First-principles data

| crystal | space group | theory | ν_NQR of the highest-frequency ²⁰⁹Bi line [MHz] |
|---|---|---|---|
| calcium bismuth oxide CaBi2O5 | Pbca, #61 | r²SCAN+rVV10 | 86.6 |